| Crystal | Space group | Case | experiment | Method | Result |
|---|---|---|---|---|---|
| TlI | Fm-3m | - | - | DFT-PBE | a-axis length 7.112 Å |
| (11-20)-oriented AlB2-type ZrB2 surface | - | 4.7 Å slab | - | DFT-r2SCAN | DOS within ~0.2 eV of EF 0.350 states/eV per atom |
| BCT-ZnO | - | - | ZnO (P63mc): band gap 3.2 eV (300 K) | HSE06@PBE | calculated E_gap 2.49 eV |
| Ti2CN | Pmmn, No. 59 | V_C⁰ center, cell size N_atoms = 32 | - | DFT-PBEsol | DOS within ~0.4 eV of EF 0.312 states/eV per atom |
| In4AsN3 | P-43m, No. 215 | - | - | DFT-PBEsol | calculated E_gap 0.00 eV |
| HfSeTe | - | 2D slab | - | SCAN | work function Φ 4.75 eV |
| HfTiO4 | Pmc21 | - | - | DFT-PBE | a-axis length 3.903 Å; lattice parameter b 9.342 Å; lattice parameter c 6.210 Å |
| W2MoSi6 | C222, No. 21 | - | - | PET-MAD-S 1.6 (machine-learned potential) | Hill-averaged shear modulus GH 148.4 GPa; isotropic Young's modulus in the Voigt–Reuss–Hill (VRH) scheme 357.1 GPa; ν (Hill average) 0.203; polycrystalline P-wave velocity 6.732 km s⁻¹; transverse sound velocity vt of the polycrystalline aggregate 4.108 km s⁻¹; Debye temperature ΘD from the average sound velocity 570.6 K |